Calculations on LaAsSe (C2/m) (reaction: release_Se) with the RPA on a reaction (on r2SCAN's orbitals) yield an energy to give off solid Se by the RPA of 1.78 eV per Se atom.
Calculations on Al2MgSe4 (I-4) with the RPA on a reaction (on r2SCAN's orbitals) yield an energy to give off solid Se by the RPA of 1.88 eV per Se atom.
With the RPA on a reaction (on r2SCAN's orbitals), we obtain for Cd6TeSe5 (Pmm2) (reaction: release_Se) an energy to give off solid Se by the RPA of 1.45 eV per Se atom.